Computed values

Compound	Case	Functional	Remark	lg of the hydroxylated Si/SiO₂ uptake rate ratio at 150 °C	lg of the hydroxylated Si/SiO₂ uptake rate ratio at 250 °C	lg of the hydroxylated Si/SiO₂ uptake rate ratio at 350 °C
Si(100)-(2×1) with one OH and one H per dimer, the OH all facing the same side of the row, vs. amorphous SiO₂ having 4.1 OH per nm²	initial uptake of tetrakis(ethylmethylamido)hafnium with no inhibitor, precursor at 10 Pa	transition-state theory on HSE06-D3(BJ)//r²SCAN+rVV10 (no better than guessing on published processes)	r2SCAN+rVV10 missed its lab check on sticking probabilities; first steps on ideal surfaces, not a film's selectivity; one patch of a glass that a learned potential made; the slab has a lower form; this approach missed its lab check on selectivity; uptake on SiO2 may be too high; uptake on hydroxylated Si may be too high	0.0	0.0	0.0